AlN, Hg-on-Al substitution, charge 0, spin 1/2, about C3v symmetry, nucleus: Al with 4 N at 1.87 to 1.89 Å, 1.89 Å from the atom with the most spin, mean of 3 alike by r²SCAN on HSE06 geometries -> aluminum-27 nuclear quadrupole coupling eQV_zz/h 4.36 MHz, ∫(ρ↑ − ρ↓) dV over the atom's Voronoi cell -0.003 electrons